{"formula": "CuB₂SnO₆", "sg": "P1̄, #2", "case": "neutral O vacancy (site 2 of 3), 30-atom simulation cell, with respect to the elemental phases", "xc": "HSE06", "remark": "doubtful: it includes the strain energy of another functional's geometry", "formation energy [eV]": 6.22}